DFT results

baddeleyite-type HfO2, oxygen–tungsten complex (O_i–W_Hf) by PBE0 (remark: W_Hf–O_i(-2) is lower with its parts further apart) -> binding energy (positive if they attract) (W_Hf(0) + O_i(-2) → W_Hf–O_i(-2)) -0.22 eV